When TiNb2Ge (Cmcm) is calculated with r²SCAN, the average distance d_avg from Nb to the 11 nearest atoms is 2.859 angstrom.